Computed values

HgZnSeTe (R3m); DFT-LDA; lowest q = 0 optical phonon frequency ν_opt (minus sign if imaginary) 28.83 cm-1
D022 VPd3 (I4/mmm); DFT-LDA; electronic DOS in a window of about ±0.2 eV centered on the Fermi energy 0.919 states/eV per atom; avg. Fermi velocity vF 2.722 10⁵ m/s; maximum site-projected spin moment 0.002 Bohr magnetons